Calculated properties

Compound	Space group	Functional	Formation energy [eV per atom]
CrI4Rb2	P21/c	r²SCAN+rVV10	-1.2
AlCsF4	I-42m	DFT (PBE)	-3.3